{"formula": "tetragonal indium bismuth fluoride (In2BiF)", "sg": "P4/nmm", "xc": "SevenNet-l3i5 (machine-learned potential)", "remark": "without LO-TO splitting", "top zone-centre optical mode [cm⁻¹]": 191}
{"formula": "orthorhombic lanthanum yttrium aluminum oxide (La2YAl3O9)", "sg": "Cmmm", "xc": "SevenNet-0 (machine-learned potential)", "remark": "without LO-TO splitting", "top zone-centre optical mode [cm⁻¹]": 760}
{"formula": "NaScTi2O6", "sg": "P4/mmm", "xc": "SevenNet-l3i5 (machine-learned potential)", "remark": "without LO-TO splitting", "top zone-centre optical mode [cm⁻¹]": 858}
{"formula": "cubic Ta6NiZn intermetallic", "sg": "Pm-3", "xc": "PET-OMat-S (machine-learned potential)", "remark": "without LO-TO splitting", "top zone-centre optical mode [cm⁻¹]": 246}
{"formula": "monoclinic magnesium cadmium zinc sulfide (MgCd2ZnS4)", "sg": "Pm", "case": "biaxial ε∥ = +2.4%, (001) plane", "xc": "r2SCAN+D4", "remark": "without LO-TO splitting", "top zone-centre optical mode [cm⁻¹]": 330}
{"formula": "cubic iron carbide (Fe4C)", "sg": "Pm-3m", "xc": "PET-OMat-S (machine-learned potential)", "remark": "without LO-TO splitting", "top zone-centre optical mode [cm⁻¹]": 656}
{"formula": "CeGa3B3", "sg": "R3m", "xc": "MACE-MPA-0 (machine-learned potential)", "remark": "without LO-TO splitting", "top zone-centre optical mode [cm⁻¹]": 997}
{"formula": "cubic LiPtInGa intermetallic", "sg": "F-43m", "case": "keeping the LiPtAgGa lattice", "xc": "PET-OMAD-S (machine-learned potential)", "remark": "without LO-TO splitting", "top zone-centre optical mode [cm⁻¹]": 355}